- MgLuNO (P4/mmm), (110)-plane biaxial strain: +3%: rev-vdW-DF2 average volume per atom 12.6 Å³ per atom
- Sc₂In₂Y₃N₇ (scandium indium yttrium nitride) (R3m): DFT-r2SCAN E_form -1.42 eV per atom